crystal & system & functional & remark & result \\
\hline
bilayer of H-WSTe (Te-W-S from the bottom) on MoSe2 in AbA AcA stacking & stacking listed bottom to top, anions in uppercase, layers strained to a common in-plane lattice constant & r2SCAN+rVV10 & not checked against measurements & energy difference ΔE with respect to the AbA BaB stacking order 77.06 meV per unit cell; vertical distance between the nearest atomic planes of adjacent layers 4.011 Å; potential step ΔV (upper minus lower vacuum) -1379.0 mV \\
bilayer of WSSe (S-W-Se from the bottom) in AbA AcA stacking & site letters run upward through the stack, cations lowercase and anions uppercase & rev-vdW-DF2 & not checked against measurements; sensitive to the choice of valence shells & energy difference ΔE with respect to the AbA BaB stacking order 71.39 meV per unit cell; vertical distance between the nearest atomic planes of adjacent layers 3.681 Å \\
a bilayer of MoSSe (Se-Mo-S from the bottom) on MoSe2 in AbA AcA stacking & sites lettered from the bottom, anions in capitals, strained to a common lattice & rev-vdW-DF2 & not checked against measurements; sensitive to the choice of valence shells & energy difference ΔE with respect to the AbA BaB stacking order 73.75 meV per unit cell; vertical distance between the nearest atomic planes of adjacent layers 3.760 Å \\
antiparallel bilayer of WS2 on MoS2 in AbA AcA stacking & stacking listed bottom to top, anions in uppercase, layers strained to a common in-plane lattice constant & LDA & not checked against measurements & energy difference ΔE with respect to the AbA BaB stacking order 66.85 meV per unit cell; vertical distance between the nearest atomic planes of adjacent layers 3.618 Å; potential step ΔV (upper minus lower vacuum) 15.7 mV \\
two-layer vdW heterostructure stacked AbA CbC with WSe$_{2}$ beneath WSSe (Se-W-S from the bottom) & stacking listed bottom to top, anions in uppercase, layers strained to a common in-plane lattice constant & RPA@PBEsol on r2SCAN+rVV10 geometries & not checked against measurements; sensitive to the layer spacing, which this method didn't relax & energy difference ΔE with respect to the AbA BaB stacking order 25.38 meV per unit cell \\
a bilayer of WSSe (Se-W-S from the bottom) on MoSSe (Se-Mo-S from the bottom) midway between AbA BaB and AbA CbC stacking & sites lettered from the bottom, anions in capitals, strained to a common lattice & r2SCAN+rVV10 & not checked against measurements & energy difference ΔE with respect to the AbA BaB stacking order 21.58 meV per unit cell; vertical distance between the nearest atomic planes of adjacent layers 3.314 Å; potential step ΔV (upper minus lower vacuum) -1348.6 mV \\
bilayer H-MoSTe (top, S-Mo-Te upward)/MoSe$_{2}$ (bottom) with stacking order AbA CbC & stacking listed bottom to top, anions in uppercase, layers strained to a common in-plane lattice constant & optB86b-vdW & not checked against measurements; sensitive to the choice of valence shells & energy difference ΔE with respect to the AbA BaB stacking order 7.52 meV per unit cell; vertical distance between the nearest atomic planes of adjacent layers 3.067 Å \\
bilayer of H-WSTe (Te-W-S from the bottom) on WSe2 midway between AbA BaB and AbA CbC stacking & stacking listed bottom to top, anions in uppercase, layers strained to a common in-plane lattice constant & r2SCAN+rVV10 & not checked against measurements & energy difference ΔE with respect to the AbA BaB stacking order 29.28 meV per unit cell; vertical distance between the nearest atomic planes of adjacent layers 3.617 Å; potential step ΔV (upper minus lower vacuum) -1378.1 mV \\
bilayer of MoSSe (Se-Mo-S from the bottom) on WSe2 with its upper layer shifted 7/12 of the cell's long diagonal from AbA AcA stacking & sites lettered from the bottom, anions in capitals, strained to a common lattice, AbA BaB is at 1/3 & r2SCAN+rVV10 & not checked against measurements & energy difference ΔE with respect to the AbA BaB stacking order 26.05 meV per unit cell; vertical distance between the nearest atomic planes of adjacent layers 3.424 Å; potential step ΔV (upper minus lower vacuum) -753.3 mV \\
antiparallel bilayer of MoSe2 on WSe2 midway between AbA BaB and AbA CbC stacking & stacking listed bottom to top, anions in uppercase, layers strained to a common in-plane lattice constant & rev-vdW-DF2 in Quantum ESPRESSO on VASP's geometries & not checked against measurements; sensitive to the choice of valence shells & energy difference ΔE with respect to the AbA BaB stacking order 22.07 meV per unit cell \\
an antiparallel bilayer of WS2 in AbA CbC stacking & sites lettered from the bottom, anions in capitals & optB86b-vdW & not checked against measurements; sensitive to the choice of valence shells & energy difference ΔE with respect to the AbA BaB stacking order 17.72 meV per unit cell; vertical distance between the nearest atomic planes of adjacent layers 3.152 Å \\
bilayer of MoSSe (S-Mo-Se from the bottom) with its upper layer shifted 1/6 of the cell's long diagonal from AbA AcA stacking & sites lettered from the bottom, anions in capitals, AbA BaB is at 1/3 & r2SCAN+rVV10 & not checked against measurements & energy difference ΔE with respect to the AbA BaB stacking order 44.60 meV per unit cell; vertical distance between the nearest atomic planes of adjacent layers 3.515 Å; potential step ΔV (upper minus lower vacuum) 1411.9 mV \\